Crystal, Space group, System, Method, Remark, Result
tetragonal Mg3SnSe4, I-42m, "Pb-on-Sn substitution, 1 in 5", GW (G0W0@r²SCAN), -, calculated widest gap near the Fermi level 2.045 eV; calculated gap between filled and empty levels 2.045 eV
rhombohedral LiLa2FeO6, R-3, -, HSE06 hybrid DFT, not the ground state, calculated widest gap near the Fermi level 2.593 eV; calculated gap between filled and empty levels 2.593 eV; largest spin moment on one atom 2.738 μB